compound & symmetry & case & theory & computed band gap at the surface [eV] \\
\hline
AgCuMgSiTe$_4$ & I$\bar{4}$ & face: (1 0 2) & a search for surface states (r²SCAN+rVV10) & 0.53 \\
Cu2MgSiTe4 & I-42m & face: (1 0 2) & a search for surface states (r²SCAN+rVV10) & 0.31 \\
Sc4C3 & I-43d & face: (1 0 0), atoms: as cut & a search for surface states (r²SCAN) & 0.00 \\
chalcopyrite CuAlSe2 & I-42d & face: (1 1 0) & a search for surface states (r²SCAN) & 1.47 \\